Calculated properties

formula & space group & case & functional & remark & result \\
\hline
Nb3S4 & P-3m1 & - & rVV10 & - & atomic volume 17.6 Å³/atom \\
tetragonal MnPd3Al4 & P4/mmm & substitutional iron on the manganese site (FeMn), sublattice concentration 1/4 & r2SCAN & doubtful & energy of substitution 0.30 eV \\
orthorhombic TiMo & Pmmn & neutral antisite titanium on the molybdenum sublattice (TiMo) (8-fold site), supercell size: 32 atoms, chemical potential limit: Ti-rich & mBEEF & doubtful: it includes the strain energy of another functional's geometry & E_form 0.30 eV \\
hexagonal LaB2 & P6/mmm & - & PET-OMat-S (machine-learned potential) & - & VRH shear modulus G 135.6 GPa; Young's modulus E in the Hill approximation 308.8 GPa; elastic stiffness constant C11 292.1 GPa; elastic stiffness constant C12 34.72 GPa; elastic stiffness constant C13 81.78 GPa; elastic stiffness constant C33 305.4 GPa \\
monoclinic In2Ga4As5Sb & C2 & neutral arsenic self-interstitial (As_i), 24-atom supercell, elemental reference states & SOGGA & doubtful: it includes the strain energy of another functional's geometry & E_form 2.20 eV \\
tetragonal In3Ga2P4As & I-4m2 & substitutional zinc on the indium site (ZnIn) (next to 2 As and 2 P), sublattice concentration 1/9 & PBEsol & doubtful: it relaxed to a cell whose proportions differ from the given one's by over 8% & energy of substitution 0.39 eV \\
orthorhombic ScRh4Ga3 & Pmmm & neutral gallium vacancy (VGa) (next to 6 Ga and 8 Rh), 32-atom supercell & r2SCAN+SOC & - & average DOS within approximately ±0.4 eV of the Fermi level 0.270 states/eV per atom \\
TlCoF6 & R-3 & - & PBEsol & - & average DOS within approximately ±0.4 eV of the Fermi level 0.487 states/eV per atom; spin polarisation near the Fermi level -91.17 %; largest local spin magnetic moment μ_spin 3.054 μ_B \\
monoclinic Zr2Ti3V3N4 & Pm & substitutional sulfur on the nitrogen site (S_N) (next to 2 Ti and 4 V), sublattice concentration 1/8 & LDA & - & average DOS within approximately ±0.4 eV of the Fermi level 0.697 states/eV per atom \\
monoclinic MgCu2SiSe3Te & Cm & - & r2SCAN & - & hole effective mass (harmonic mean over directions) 0.415 m0 \\
HfZr2Ti2N5 & Immm & - & PET-OMat-S (machine-learned potential) & - & enthalpy of formation -1.76 eV atom⁻¹ \\
(001)-oriented monoclinic RbAuBr4 surface & P21/c & 13.1-Å-thick slab & PET-MAD-S 1.6 (machine-learned potential) & - & surface energy 0.11 J m⁻² \\
(110)-oriented sphalerite-type CdSe surface & - & 8.6-Å-thick slab & PET-OMat-S (machine-learned potential) & - & surface energy 0.26 J m⁻² \\
(100)-oriented tetragonal YAu2Al2 surface & I4/mmm & 10.2-Å-thick slab & rVV10 & - & WF 4.47 eV \\
Ni2PO5 & Fddd & As substituting for P, 1 in 4 & TM & doubtful: it includes the strain energy of another functional's geometry & energy of substitution 3.96 eV \\
YSc3Pd8Cu4 & Immm & - & SevenNet-l3i5 (machine-learned potential) & - & VRH shear modulus G 35.54 GPa; Young's modulus E in the Hill approximation 97.38 GPa; highest Γ-point phonon frequency of the simulation cell 209.5 cm-1; ΔE_mix vs. I4/mmm ScPd2Cu and I4/mmm YPd2Cu 1.511 meV atom⁻¹; Hill-averaged Poisson ratio 0.370; longitudinal sound velocity vl (polycrystalline) 4.481 km s⁻¹ \\